Calculated properties

formula; system; method; remark; result
amorphous SiO2 surface with an OH density of 4.1 nm⁻²; "reaction O-H* + HfCl4 → O-HfCl3* + HCl at a full inhibitor layer of HCOOH (bound by HCOOH + OH* → CHO2* + H2O; 4.1 per nm²), less one molecule per cell,, 10 Pa gas pressure, 1.45 nm² cell"; transition-state theory on optB88-vdW//r2SCAN+rVV10; "not checked against measurements; one patch of a glass that a learned potential made; the slab has a lower form; with estimated vibrations"; "log10 of the net rate per site in s⁻¹, ignoring competing reactions (150 °C) 4.1; log10 of the net rate per site in s⁻¹, ignoring competing reactions (250 °C) 3.9; log10 of the net rate per site in s⁻¹, ignoring competing reactions (350 °C) 3.5"
amorphous Al2O3 surface with an OH density of 7.2 nm⁻²; reaction O-H* + Mo(MeCp)(CO)2(NO) → O-Mo(CO)2(NO)* + MeCpH (Mo(MeCp)(CO)2(NO) = dicarbonyl(methylcyclopentadienyl)(nitrosyl)molybdenum), 10 Pa gas pressure, 1.11 nm² cell; transition-state theory on rev-vdW-DF2//r2SCAN+rVV10; "this method missed its lab check on sticking probabilities; a higher saddle may lie on the way; crowded by its periodic images; one patch of a glass that a learned potential made; the slab has a lower form; with estimated vibrations"; "log10 of the net rate per site in s⁻¹, ignoring competing reactions (150 °C) -6.1; log10 of the net rate per site in s⁻¹, ignoring competing reactions (250 °C) -5.0; log10 of the net rate per site in s⁻¹, ignoring competing reactions (350 °C) -4.5; log10 of the net rate per site in s⁻¹, ignoring competing reactions (450 °C) -4.1"
bare W(110) slab; "reaction Mo(CO)6 → Mo(CO)6* (between the inhibitors) at a full inhibitor layer of ethanol (bound by EtOH → C2H5O* + ½ H2; 6.7 per nm²), 10 Pa gas pressure, 1.48 nm² cell"; transition-state theory on optB88-vdW//r2SCAN+rVV10; "not checked against measurements; from a constrained structure, not a true saddle; the inhibitors move aside, over an unknown barrier; the top may be a constrained point on the way into the layer; with estimated vibrations"; "log10 of the net rate per site in s⁻¹, ignoring competing reactions (150 °C) -29.8; log10 of the net rate per site in s⁻¹, ignoring competing reactions (250 °C) -24.6; log10 of the net rate per site in s⁻¹, ignoring competing reactions (350 °C) -20.9"
β-Si3N4(0001) with 6.0 OH and 6.0 NH per nm², carrying the product of O-H* + Ru(tmm)(CO)3 → O-Ru(CO)3(tmm·H)*; reaction Ru(CO)3(tmm·H)* + H2 → RuH(CO)3(tmm·H)* + H* (with that H on an atom that held the fragment), 10 Pa gas pressure, 1.50 nm² cell; transition-state theory on r2SCAN+rVV10; "not checked against measurements; the product can fall back, so it assumes a further step that takes 1 s; the slab has a lower form; with estimated vibrations"; "log10 of the net rate per site in s⁻¹, ignoring competing reactions (150 °C) -9.8; log10 of the net rate per site in s⁻¹, ignoring competing reactions (250 °C) -9.6; log10 of the net rate per site in s⁻¹, ignoring competing reactions (350 °C) -9.4; log10 of the net rate per site in s⁻¹, ignoring competing reactions (450 °C) -9.2"
bare Ru(0001) slab; "reaction Hf(NMe2)4 → Hf(NMe2)3* + NMe2* (Hf(NMe2)4 = tetrakis(dimethylamido)hafnium) at a full inhibitor layer of butanoic acid (bound by nPrCOOH → C4H7O2* + ½ H2; 6.3 per nm²), less one molecule per cell,, 10 Pa gas pressure, 1.57 nm² cell"; transition-state theory on optB88-vdW//r2SCAN+rVV10; "not checked against measurements; from a constrained structure, not a true saddle; the final products' energy is unknown; with estimated vibrations"; "log10 of the net rate per site in s⁻¹, ignoring competing reactions (150 °C) -53.9; log10 of the net rate per site in s⁻¹, ignoring competing reactions (250 °C) -44.9; log10 of the net rate per site in s⁻¹, ignoring competing reactions (350 °C) -38.7"
amorphous HfO2 surface with an OH density of 6.7 nm⁻²; "reaction O-H* + HfCp(NMe2)3 → O-Hf(C5H5)(NMe2)2* + HNMe2 (HfCp(NMe2)3 = (cyclopentadienyl)tris(dimethylamido)hafnium) at a full inhibitor layer of hexanethiol (bound by HexSH + OH* → C6H13S* + H2O; 4.2 per nm²), less one molecule per cell,, 10 Pa gas pressure, 1.19 nm² cell"; transition-state theory on r2SCAN+rVV10; "not checked against measurements; a surface atom is drawn up, over an unknown barrier; an unconfirmed saddle; one patch of a glass that a learned potential made; with estimated vibrations"; "log10 of the net rate per site in s⁻¹, ignoring competing reactions (150 °C) -19.8; log10 of the net rate per site in s⁻¹, ignoring competing reactions (250 °C) -17.4; log10 of the net rate per site in s⁻¹, ignoring competing reactions (350 °C) -15.8"